DFT results

When a surface In atom (bonded to 5 O, and to N of the adsorbate; 1.1 Å below the adsorbate-free surface's top heavy atom; one of 2 alike) beside the adsorbed product of the step O-H* + Ti(NMe2)4 → O-Ti(NMe2)3* + HNMe2 on hydroxylated bixbyite In2O3(111) surface with 3.4 bridging OH groups per nm² (coverage 0.56 per nm²) is calculated with r2SCAN ΔSCF on r2SCAN+rVV10 geometries (remark: its lab check passed, but had no case like this; its calibration, in a metal, may not carry over; the product may have lower forms), the core-level In 3d5/2 binding energy (from the vacuum level of the adsorbate-free surface, calibrated to one measured line) is 448.12 eV.
We ran HSE06 ΔSCF on r2SCAN+rVV10 geometries on a surface In atom (bonded to 3 P, and to N of the adsorbate; 2.4 Å below the adsorbate-free surface's top heavy atom) beside reacted NF3 (split into N (on In and P), 2 × F (on P) and F (on In)) on bare InP(110) (coverage 0.68 per nm²) (remark: its lab check passed, but had no case like this; its calibration, in a metal, may not carry over; other products may be lower) and found that its core-level In 3d5/2 binding energy (from the vacuum level of the adsorbate-free surface, calibrated to one measured line) is 449.41 eV.
We ran PBEsol ΔSCF on r2SCAN+rVV10 geometries on an In atom (bonded to 6 O, and to O of the surface) of intact adsorbed In(acac)3 on hydroxylated α-Al2O3(0001) termination with 15.3 μ-OH/nm² (coverage 0.73 per nm²) (remark: its lab check passed, but had no case like this; its calibration, in a metal, may not carry over) and found that its core-level In 3d5/2 binding energy (from the vacuum level of the adsorbate-free surface, calibrated to one measured line) is 449.34 eV.
We ran HSE06 ΔSCF on r2SCAN+rVV10 geometries on an In atom (in Cl3In; bonded to 3 Cl, and to Ge of the surface) of reacted InCl3 (inserted into a surface Ge-Si bond) on Si0.5Ge0.5(100)-(2×1), with one H on each dimer atom (coverage 0.82 per nm²) (remark: its lab check passed, but had no case like this; one random arrangement of the alloy; its calibration, in a metal, may not carry over; other products may be lower) and found that its core-level In 3d5/2 binding energy (from the vacuum level of the adsorbate-free surface, calibrated to one measured line) is 449.62 eV.
We ran HSE06 ΔSCF on r2SCAN+rVV10 geometries on a surface In atom (bonded to 3 As, and to O of the adsorbate; 0.5 Å below the adsorbate-free surface's top heavy atom) beside intact adsorbed O2 on bare In0.5Ga0.5As(110) surface (coverage 0.69 per nm²) (remark: its lab check passed, but had no case like this; the alloy is an ordered stand-in; its calibration, in a metal, may not carry over; a bond of the surface opens) and found that its core-level In 3d5/2 binding energy (from the vacuum level of the adsorbate-free surface, calibrated to one measured line) is 449.25 eV.
We ran RPBE ΔSCF on r2SCAN+rVV10 geometries on an In atom (in CH3In; bonded to C, and to 3 Ta of the surface) of reacted InMe3 (split into CH3In (on Ta) and 2 × CH3 (on Ta)) on clean (110) surface of tantalum (coverage 0.81 per nm²) (remark: its lab check passed, but had no case like this; its calibration, in a metal, may not carry over; other products may be lower) and found that its core-level In 3d5/2 binding energy (from the Fermi level, calibrated to one measured line) is 443.77 eV.